Computed values

formula	space group	system	theory	result	lab value
ordered NiGe0.125Si0.875	Cm, #8	-0.8% biaxial strain in the (001) plane	r²SCAN	lattice parameter a 11.11 Å; b 6.611 Å; unit-cell edge length c 5.210 Å; density 6.409 g/cm^3; average nearest-neighbor distance ⟨dNN⟩ 2.269 Å; minimum distance from Ge to its nearest neighbors 2.315 Å	-
cubic perovskite lead titanate	-	-	GGA-PBEsol	lattice parameter a 3.920 Å; density 8.358 g/cm^3; average nearest-neighbor distance ⟨dNN⟩ 2.122 Å	a = 3.97 Å (cubic); PbTiO3 (P4mm): density = 7.9 g/cm³ (single crystal)
KLaHfSnO6	P4mm, #99	+3.6% biaxial strain in the (001) plane	GGA-PBEsol	lattice parameter a 4.210 Å; unit-cell edge length c 8.019 Å; density 6.672 g/cm^3; average nearest-neighbor distance ⟨dNN⟩ 2.218 Å; minimum distance from O to its nearest neighbors 1.994 Å; longest O bond length in the first coordination shell 2.128 Å	-
Mg10GeBi	C2, #5	at 1.5 GPa	GGA-PBE	lattice parameter a 10.87 Å; b 5.428 Å; unit-cell edge length c 9.459 Å; density 3.281 g/cm^3; average nearest-neighbor distance ⟨dNN⟩ 3.055 Å; minimum distance from Ge to its nearest neighbors 3.025 Å	-